## rutile tin dioxide (P42/mnm), point defect Co_Sn, charge-state-specific ground-state geometry
HSE06 results
remark: the spin is unsure; the supercell may bias an open shell's anisotropy; not checked against measurements
linear strain dependence of the formation energy under in-plane biaxial tension on (001), defect charge +1, Fermi level pinned at the valence band edge: 146 meV/%
∂E_form/∂ε for [100] uniaxial loading with free lateral relaxation, tensile strain positive, charge +1, Fermi energy at the VBM: 30 meV/%

## rhombohedral LaAlO3 (R-3c), Mn on Al's site, in its lowest form at each charge
DD-r2SCAN results
remark: rough, as the host's stress is far from linear; the supercell may bias an open shell's anisotropy; not checked against measurements
linear strain dependence of the formation energy under in-plane biaxial tension on (001), defect charge +1, Fermi level pinned at the valence band edge: -22 meV/%
∂E_form/∂ε for [100] uniaxial loading with free lateral relaxation, tensile strain positive, charge +1, Fermi energy at the VBM: -5 meV/%

## MgO (Fm-3m), Sc on Mg's site next to a vacancy of Mg, in its lowest form at each charge
HSE06 results
remark: the supercell may bias an open shell's anisotropy; not checked against measurements
lowest (most negative or least positive) strain derivative of the formation energy among defect orientations, (001) biaxial tension, q = 0: -95 meV/%
biaxial strain coefficient of the defect formation energy ((001) plane, tensile positive), highest value over all orientations, charge state 0: -51 meV/%
strain sensitivity of the defect formation energy under [110] uniaxial tensile stress, signed minimum over orientations (q = 0): -45 meV/%
dE_f/dε for uniaxial stress ∥ [110] (ε > 0 in tension, q = 0, max. over orientations): -24 meV/%

## alpha-quartz silica (P3221), Ga_Si–Mg_Si complex, charge-state-specific ground-state geometry
HSE06 results
remark: the pair may not be bound; the supercell may bias an open shell's anisotropy; not checked against measurements
linear strain dependence of the formation energy under in-plane biaxial tension on (001), defect charge -2, Fermi level pinned at the valence band edge: -115 meV/%
lowest slope of formation energy vs. tensile strain among defect orientations, uniaxial stress along [100], charge -2, Fermi level at the valence band maximum: -79 meV/%
formation energy change per unit tensile strain under [100] uniaxial stress, highest value over orientations, q = -2, EF at the valence band maximum: -25 meV/%

## corundum (alumina), Ca_Al–La_Al complex, charge-state-specific ground-state geometry
r2SCAN results
remark: the supercell may bias an open shell's anisotropy; not checked against measurements
dE_f/dε for biaxial strain in the (001) plane, tension positive, q = 0: -938 meV/%
strain sensitivity of the defect formation energy under [100] uniaxial tensile stress, signed minimum over orientations (q = 0): -370 meV/%
dE_f/dε for uniaxial stress ∥ [100] (ε > 0 in tension, q = 0, max. over orientations): -306 meV/%

## m-zirconia, Mg_Zr–Y_Zr complex, charge-state-specific ground-state geometry
r2SCAN results
remark: the supercell may bias an open shell's anisotropy; not checked against measurements
dE_f/dε for biaxial strain in the (001) plane, tension positive, q = 0: -68 meV/%
formation energy change per unit tensile strain under [100] uniaxial stress, defect charge 0: -79 meV/%

## calcium fluoride (CaF2) (Fm-3m), Y_Ca–v_F complex, charge-state-specific ground-state geometry
r2SCAN results
remark: the supercell may bias an open shell's anisotropy; not checked against measurements
linear strain dependence of the formation energy under in-plane biaxial tension on (001), defect charge +1, Fermi level pinned at the valence band edge: -6 meV/%
∂E_form/∂ε for [110] uniaxial loading with free lateral relaxation, tensile strain positive, charge +1, Fermi energy at the VBM: -2 meV/%

## monoclinic HfO2 (P21/c), F on O's site next to Lu on Hf's site, in its lowest form at each charge
DD-r2SCAN results
remark: the supercell may bias an open shell's anisotropy; not checked against measurements
linear strain dependence of the formation energy under in-plane biaxial tension on (001), defect charge -1, Fermi level pinned at the valence band edge: -115 meV/%
∂E_form/∂ε for [100] uniaxial loading with free lateral relaxation, tensile strain positive, charge -1, Fermi energy at the VBM: -110 meV/%

## cubic yttrium oxide (Ia-3), Ca_Y–N_O complex, charge-state-specific ground-state geometry
HSE06 results
remark: the supercell may bias an open shell's anisotropy; not checked against measurements
min. slope of formation energy vs. (001) biaxial tensile strain across orientational variants of the defect, q = +1, EF = VBM: -103 meV/%
upper bound over defect orientations of the formation energy change per unit tensile biaxial strain in the (001) plane, charge +1, Fermi level at VBM: 68 meV/%
lowest slope of formation energy vs. tensile strain among defect orientations, uniaxial stress along [110], charge +1, Fermi level at the valence band maximum: -50 meV/%
formation energy change per unit tensile strain under [110] uniaxial stress, highest value over orientations, q = +1, EF at the valence band maximum: 69 meV/%